| compound | symmetry | system | theory | remark | result |
|---|---|---|---|---|---|
| YHfP2 | R-3m | (11-20) surface, 7.6 Å film | PET-MAD-S 1.6 (machine-learned potential) | - | surface energy 1.6 J/m2 |
| monoclinic ordered RuGe$_{0.5}$Si$_{0.5}$ | P2$_1$ | (100) facet, film 9.5 angstroms in thickness | optB88-vdW | - | work function 4.9 eV |
| tetragonal Y$_3$AuZn$_2$ | P4/mmm | (110) facet, film 10.0 angstroms in thickness | r²SCAN-L | doubtful: it includes the strain energy of another functional's geometry | surface energy 1.1 J/m2 |
| Ti6PtTe2 | P-62m | - | PET-MAD-S 1.6 (machine-learned potential) | - | bulk modulus 129 GPa |
| triclinic MgPb$_2$SnSe$_4$ | P$\bar{1}$ | neutral Se-site vacancy ($\mathrm{V_{Se}}$) (next to 2 Mg, 3 Pb and 1 Sn), simulation box of 32 atoms | HSEsol | - | computed widest gap near the Fermi level 0.812 eV; computed gap between filled and empty levels 0.812 eV |
| hexagonal Mn$_4$SnSb$_3$ | P$\bar{6}$m2 | - | PBEsol+DMFT | - | largest lasting moment of a d shell in the paramagnet 2.889 μB; largest instantaneous moment of a d shell 3.168 μB |
| rhombohedral Y$_3$N$_2$ | R$\bar{3}$m | neutral Y-site vacancy ($\mathrm{V_{Y}}$) (3-fold site), simulation box of 35 atoms | r²SCAN+SOC | - | density of states within about 0.4 eV of the Fermi level 0.531 states/eV per atom |
| rhombohedral SrMg$_2$Ag$_2$Sn$_2$ | R$\bar{3}$m | - | r2SCAN | - | computed band gap 0.0 eV |
| TaSi4C5 | P3m1 | - | GFN1-xTB (tight binding) | - | density of states within about 0.4 eV of the Fermi level 0.269 states/eV per atom |
| TiO2-II | Pbcn | As substituting for O, 1 in 32 | PBEsol+DMFT | - | largest lasting moment of a d shell in the paramagnet 0.049 μB; largest instantaneous moment of a d shell 1.223 μB |
| tetragonal La$_2$Ni$_4$AuSb$_3$ | P$\bar{4}$m2 | neutral Ni-site vacancy ($\mathrm{V_{Ni}}$) (site 1 of 3), simulation box of 30 atoms | r2SCAN | - | mean outward shift of the defect site's first shell of neighbours 0.016 Å; largest shift of a host atom 0.093 Å |
| monoclinic Ag$_2$Al$_2$S$_3$Te | C2 | substitutional As on the S site ($\mathrm{As_{S}}$) (site 1 of 2), 1 out of 12 | PBEsol | - | computed widest gap near the Fermi level 0.826 eV; computed gap between filled and empty levels 0.000 eV |